Computed values

## Ge1 Ni1 (space group Pnma), MnP-type cell with c > a > b, [100] shear loading on (010), otherwise stress-free
r2SCAN results
stored elastic energy under 1.4% shear deformation: 1.0 meV atom⁻¹
stored elastic energy under 3.5% shear deformation: 6.0 meV atom⁻¹
stored elastic energy under 7% shear deformation: 23.4 meV atom⁻¹
stored elastic energy under 10.5% shear deformation: 51.1 meV atom⁻¹
stored elastic energy under 14% shear deformation: 87.1 meV atom⁻¹
stored elastic energy under 17.5% shear deformation: 128.4 meV atom⁻¹

## an O vacancy near the interface of HfO2 on Si(001), 2.7 Å into the amorphous HfO2 from interface 1, the upper (001) face of Si against HfO2, total charge 0, reaction: the O vacancy + H2 → 2 H on its cations
RPBE results
remark: one path at one site in one model; the start was held apart, and is no minimum; the H2 is bound to the site; a doubtful saddle; no saddle lies above both ends; not checked against measurements
forward energy barrier: 0.00 eV

## α-quartz SiO2, silicon vacancy (V_{Si}), total magnetic moment 0 μB for q = 0 and 1 μB for q = -1, metastable configuration at q = 0
r2SCAN results
remark: may be a broken-symmetry spin state; one charge is never the lowest (negative U); the carrier's state changes on the way, so the curve is extrapolated; the carrier changes its orbital on the way; such barriers missed their lab check, and real ones can be far lower
activation barrier for capture of an electron at charge 0, Marcus model: 1.67 eV

## C on O's site near the interface of amorphous Al2O3 on amorphous In3GaZn2O8, 2.3 Å into the amorphous In3GaZn2O8 from interface 1
HSE06 results
remark: one site in one model; shallow levels aren't counted; includes a wider rearrangement of the stack
stable charge state q for any E_F in the a-In3GaZn2O8 gap: 6 e

## interstitial oxygen close to the interface between Al2SiO5 and GaN(0001), 3.1 Å into the amorphous Al2SiO5 from interface 2, the N face, (000-1), of GaN against Al2SiO5, bonded to 1 Al + 1 O at charge +1, bonded to 1 Al + 1 Si at charge -2, Fermi level at the VBM of GaN, against O2 molecules
r2SCAN results
remark: one site in one model; the defect moves or rebonds away from this site; not checked against measurements
formation energy for a defect charge of -1: 2.09 eV

## amorphous 1:1:2 indium-gallium-zinc oxide, O atom (neighbours Ga at 1.95 Å (which has 4 O), Zn at 2.05 Å (4 O), Ga at 2.14 Å (3 O), Ga at 2.19 Å (5 O); 2.92 Å from the defect) at an O vacancy (charge 0; the missing O was bonded to 2 Ga and 1 Zn; nearest metals Ga at 1.5 Å, Ga at 1.8 Å, Ga at 3.2 Å, Zn at 3.3 Å and Zn at 3.4 Å), broadened by 1 eV, energy scale aligned to the experimental peak of ZnO
LAK with a full core hole on r2SCAN geometries results
remark: such values missed their lab check; a learned potential made the glass; includes a lasting rearrangement of the glass
E_onset (O K-edge, σ = 0.25 Mb): 532.26 eV
centroid energy of the O K-edge absorption spectrum between 528 and 548 eV: 538.14 eV
energy position of peak 1 of 3 in the O K-edge X-ray absorption near-edge structure: 534.1 eV
E_peak (O K-edge XAS, 2nd of 3 peaks): 542.3 eV
E_peak (O K-edge absorption, peak 3 of 3): 544.6 eV

## HfSiO4 in the amorphous state, reaction Hf-O + CH3OH → Hf-OCH3 + H-O of one molecule with one Hf-O bond, scissile bond 1.98 Å, one site picked for a low-lying TS, Hf reaction center bound to 6 O, departing O bound to 1 Si and 1 Hf at 142° from the scissile bond
r2SCAN+rVV10 results
remark: this method missed its lab check on reaction energies; a learned potential made the glass; other bonds change too; the search is unsure in glasses with a metal; the attacked bond doesn't fully break
reaction energy ΔE referenced to the isolated molecule and the bare glass, negative if favorable: -1.29 eV

## amorphous Ga-Zn oxide (Ga:Zn = 2:1), O atom (bonded to 3 Ga; 3.28 Å from the defect) at interstitial H (charge -1; as a hydroxyl; nearest metals Zn at 2.4 Å, Ga at 2.4 Å, Ga at 2.4 Å, Zn at 2.5 Å and Ga at 2.6 Å)
r2SCAN results
remark: such values missed their lab check; a learned potential made the glass; metals trap two of the electrons; includes a lasting rearrangement of the glass
¹⁷O quadrupole coupling constant (C_Q): 5.52 MHz
quadrupole asymmetry parameter η: 0.43

## MgZnO2 (Pmc21) with 6.25% of the O sites occupied by F (2.6×10²¹ cm⁻³), ordered alloy, periodic array of neutral dopants, site beside 2 Mg and 2 Zn, at the undoped r2SCAN lattice, site symmetry m, no spin-orbit coupling
TASK on r2SCAN geometries results
remark: not checked against measurements; another form is close in energy, and other methods may prefer it
VBM shift upon doping, with host-core alignment: -0.112 eV
band-unfolding weight of the VBM state: 85 %
fluorine character of the valence band edge: 0.1 %
CBM shift upon doping, with host-core alignment: -0.336 eV
CBM spectral weight: 98 %
projection of the CBM state onto F: 2.0 %

## clean Ge(100)-p(2×2) with buckled dimers, C atom (in C8H24N4Ta; bonded to 3 H and N; one of 8 alike) of the adsorbed product of the step Ta(NMe2)5 → Ta(NMe2)4* + NMe2*, surface coverage 0.78 nm⁻²
PBEsol ΔSCF on r2SCAN+rVV10 geometries results
remark: not checked against measurements; the product may have lower forms
ΔE_b C 1s relative to C bonded to 3 H and N in PDMAT vapor: 0.01 eV

## a single Al adatom at an A step (with a square microfacet), with W in every second site of its edge, of Al(111)
transition-state theory on PBEsol results
remark: the same calculation in r2SCAN+rVV10 missed its lab check on barriers; the adatom is metastable, as it's lower once it enters or rearranges the surface; probably depends on the cell's size; the added element's arrangement is assumed
hopping rate per path along the step edge, at its foot, at 25 °C: 1.4 s⁻¹
hopping rate per path along the step edge, at its foot, at 100 °C: 480 s⁻¹
hopping rate per path along the step edge, at its foot, at 250 °C: 380000 s⁻¹
hopping rate per path along the step edge, at its foot, at 400 °C: 1.6e+07 s⁻¹

## interstitial hydrogen close to the interface between Si3N4 and GaN(1-100), 2.2 Å into GaN from interface 2, bonded to 1 N in charge state +1 and to 3 Ga in charge state -1
r2SCAN results
remark: one site in one model; a metastable level in HSE06; its rebonding leaves an atom further out short of a bond; the defect moves or rebonds away from this site; the H stays a proton, with its electrons on the stack's own atoms; the same calculation in HSE06 missed its lab check
Fermi level position above the GaN VBM where the stable charge state changes between 0 and -1: 2.15 eV